{"compound": "zinc-blende ZnTe", "system": "substitutional silicon on the zinc site (Si_Zn), neutral, Si relaxed off the site, like an interstitial beside a vacancy, 1e20 defects/cm³", "method": "HSE06 (partly with r2SCAN force constants) + T-matrix and Boltzmann transport", "remark": "the same calculation in r2SCAN missed its lab check", "decrease in the lattice contribution to the thermal conductivity at 300 K [%]": 46, "added lattice thermal resistivity Δ(1/κ_L) at 300 K [m K/kW]": 47}
{"compound": "α-Ge", "system": "substitutional sulfur (S_Ge), charge +2, no free-carrier scattering, 1e20 defects/cm³", "method": "r2SCAN + T-matrix and Boltzmann transport", "remark": "this method missed its lab check on dopants that give free carriers", "decrease in the lattice contribution to the thermal conductivity at 300 K [%]": 24, "added lattice thermal resistivity Δ(1/κ_L) at 300 K [m K/kW]": 5.3}